Simulation summary

Formula & Case & Theory & Remark & Result \\
\hline
OH-terminated amorphous SiO2 (4.1 OH nm⁻²) & band of the bend of OH bonded to Si (mixed with the antisymmetric Si-O stretch of OH bonded to Si; motion of the slab's own bonds; the 2nd highest in wavenumber of 4 such; one mode per cell) at the reacting site before the step O-H* + HfCl4 → O-HfCl3* + HCl, 1.5 nm² cell & PBEsol & such values missed their lab check in r2SCAN+rVV10; one small patch, and a learned potential made the glass & ω_harm 1037 cm-1 \\
β-Si3N4(0001) with 6.0 NH2 and 6.0 NH per nm² & band of the C-H stretch of CH3 bonded to N (the higher in wavenumber of 2 such; 2 modes per cell) at the reacting site after the step N-H* + SiMe3(NMe2) → N-SiMe2(NMe2)* + CH4, 1.5 nm² cell & rev-vdW-DF2 & such values missed their lab check in r2SCAN+rVV10; the product may have lower forms & ω_harm (intensity-weighted mean) 2905 cm-1 \\
otherwise H-terminated Si(110) & band of the Si-H stretch of SiH bonded to two Cl and Si (one mode per cell) at the reacting site after the step SiHCl3(g) → SiHCl2* + Cl* (at two bonded surface atoms (bare Si and bare Si)), 1.3 nm² cell & rev-vdW-DF2 & the product may have lower forms & ω_harm 2180 cm-1 \\
baddeleyite-type HfO2 & N_O-Ba_Hf associate, charge +3, at a 3-fold site of O, C1 symmetry, local vibrational mode: the highest of 2, mainly a stretch of O-N & PBEsol at r²SCAN's lattice & its lab check passed, but had no case like this & harmonic vibrational wavenumber 1365 cm-1 \\